DFT results

1. CaInCr<sub>2</sub>O<sub>8</sub> (calcium indium chromium oxide) [I-4m2]: r²SCAN+U ρ 4.14 g cm⁻³
2. germanium telluride [Cmcm]: r²SCAN+rVV10 (remark: elastically unstable) ρ 6.02 g cm⁻³ [observed: GeTe (rhombohedral, low-temperature, R3m): density 6.2 g/cm³ (experimental density)]
3. La<sub>2</sub>Pt<sub>3</sub>GaGe<sub>4</sub> (lanthanum platinum gallium germanide) [P-4m2]: r2SCAN ρ 10.3 g cm⁻³
4. SbAsF<sub>8</sub> [P2<sub>1</sub>/m]: r²SCAN+rVV10 ρ 3.91 g cm⁻³
5. K4CaUSi4O14 [P-4n2]: r2SCAN ρ 3.48 g cm⁻³
6. La2BiF11 [Ibam]: r2SCAN ρ 4.65 g cm⁻³
7. intermetallic Ti<sub>5</sub>VRh<sub>4</sub> [P4/mmm]: r2SCAN ρ 7.86 g cm⁻³
8. SrFeN<sub>3</sub> (strontium iron nitride) [Cmcm]: r2SCAN (remark: elastically unstable) ρ 4.46 g cm⁻³
9. Ce<sub>3</sub>Rh<sub>4</sub>Si<sub>4</sub> (cerium rhodium silicide) [Immm]: r2SCAN ρ 7.61 g cm⁻³
10. (NH4)2B12H12 [Fm-3]: r²SCAN+rVV10 ρ 0.95 g cm⁻³
11. Y2ScVO6 [R3]: r²SCAN+U ρ 5.00 g cm⁻³
12. HfTeS [C2/m]: r²SCAN+rVV10 ρ 6.69 g cm⁻³
13. LaPd<sub>2</sub>Sb<sub>2</sub> (lanthanum palladium antimonide) [P4/nmm]: r2SCAN ρ 8.60 g cm⁻³
14. intermetallic Ca<sub>2</sub>PtAu<sub>3</sub>Sn<sub>4</sub> [P-4m2]: r2SCAN ρ 9.34 g cm⁻³
15. intermetallic In<sub>14</sub>GaSn [P4/mmm]: r2SCAN (remark: elastically unstable) ρ 7.20 g cm⁻³
16. Ag2Te3 [Immm]: r²SCAN+rVV10 ρ 7.04 g cm⁻³
17. CdAg<sub>2</sub>GeO<sub>4</sub> [I-4]: r2SCAN ρ 6.93 g cm⁻³
18. Cu<sub>2</sub>GeF<sub>8</sub> [C2/m]: r²SCAN+rVV10 ρ 4.56 g cm⁻³
19. Ba2RhPt3Sb4 [P-4m2]: r2SCAN ρ 9.99 g cm⁻³
20. intermetallic CaIrPdSn<sub>2</sub> [P4/nmm]: r2SCAN ρ 8.68 g cm⁻³
21. Ni2As [P4/nmm]: r2SCAN (remark: elastically unstable) ρ 8.61 g cm⁻³
22. LaNi<sub>2</sub>BiSb (lanthanum nickel bismuth antimonide) [P4/nmm]: r2SCAN ρ 9.21 g cm⁻³
23. Bi2Te3 [Fmm2]: r²SCAN+rVV10 (remark: elastically unstable) ρ 7.41 g cm⁻³ [observed: Bi2Te3 (tellurobismuthite, R-3m): density 7.815 g/cm³]
24. Y2Zr2GaSb [I4mm]: r2SCAN ρ 6.13 g cm⁻³